Computed values

| Crystal | Symmetry | System | Method | Remark | Result | expt. |
|---|---|---|---|---|---|---|
| Co2HfSi2 | I4/mmm, no. 139 | +3.6% shear strain between [100] and [001] | DFT (r2SCAN) | - | density of states within about 0.2 eV of the Fermi energy 0.429 states/eV per atom; strain energy 6.664 meV atom⁻¹; σ_shear 4.560 GPa | - |
| Cd3Zn2Se4Te | Imm2, no. 44 | - | optPBE-vdW | - | cell volume per atom 29 Å³ per atom | - |
| CaRuO4 | I41/a, no. 88 | -0.5% biaxial strain in the (001) plane | PBEsol+DMFT | - | largest lasting magnetic moment of any d shell in the paramagnetic regime 1.245 μB; maximum short-time (τ = 0) d-shell moment 1.935 μB | - |
| AuSn | R-3m, no. 166 | - | DFT (r2SCAN) | - | density of states within about 0.2 eV of the Fermi energy 0.415 states/eV per atom; ⟨v_F⟩ 13.96 10⁵ m/s; total-energy difference E − E_P63/mmc 38.26 meV atom⁻¹ | - |
| cubic perovskite SrFeO3 | Pm-3m, no. 221 | -1.5% biaxial strain in the (110) plane | DFT-PBEsol | - | density of states within about 0.2 eV of the Fermi energy 0.222 states/eV per atom; DOS spin polarization near E_F -31.28 %; largest local spin magnetic moment μ_spin 2.689 μB; strain energy 5.855 meV atom⁻¹; mean biaxial stress (tension positive) -5.766 GPa | unstrained SrFeO3 (cubic perovskite, Pm-3m): ordered moment 2.7 μB (for Fe, spiral order, near-stoichiometric oxygen) |
| Cu4TaNb3O12 | C2, no. 5 | - | r2SCAN+D3(BJ) | - | cell volume per atom 13 Å³ per atom | - |
| OsAgO4 | I-4, no. 82 | - | optB86b-vdW | doubtful: it includes the strain energy of another functional's geometry | ΔE_f -0.7 eV/atom | - |
| Y3IrNi2 | P4/mmm, no. 123 | - | hybrid DFT (HSE06) | doubtful | density of states within about 0.2 eV of the Fermi energy 0.452 states/eV per atom | - |